DFT results

- GaMn₂TiC₂ (P6₃/mmc, No. 194), (0001) surface: RPBE E_ads(H) from RPBE -0.55 eV, E_ads(N) from RPBE -0.19 eV, RPBE adsorption energy of H relative to that of N -0.37 eV
- Hf₅Ge₂Si₂ (Cmce, No. 64), (100) surface: RPBE E_ads(H) from RPBE -0.73 eV, OH adsorption energy using the revised PBE functional of Hammer, Hansen and Nørskov -1.67 eV, relative adsorption energy E_ad(H) − E_ad(OH) at the RPBE level 0.93 eV